Calculated properties

We ran r2SCAN+rVV10 on a cubic HfRu(100)/rhombohedral AgInO₂(011̄2) stack (remark: this method failed a lab check: work of separation) and found that its work of interfacial separation is 3.33 J/m². When VRh on N-terminated diamond(110) is calculated with r2SCAN, the γ_int is 4.31 J/m². We ran r2SCAN+rVV10 on a tetragonal CuAlS₂(110)/tetragonal BaO₂(001) stack and found that its work of interfacial separation is 0.70 J/m², its minimum interfacial distance is 1.68 Å and its dipole-induced potential shift at the interface is 0.96 eV. When Pm-3m ZrIr3(111) on P3121 GeO2(10-10) is calculated with r2SCAN+rVV10 with HSE06 band edges (remark: this method failed a lab check: a barrier's change between two metals on one substrate), the n-type Schottky barrier height is 1.56 eV and the p-type Schottky barrier height is 3.87 eV.